Within r²SCAN, Pd at the fcc Rh Σ5 (210)[001] symmetric tilt GB (Rh substitutional site, 3.7 Å off the boundary plane, 1 solute/0.81 nm²) (remark: this method missed its lab check) is found to have an impurity segregation energy with respect to the substitutional position in bulk Rh (negative = attractive) of -0.06 eV.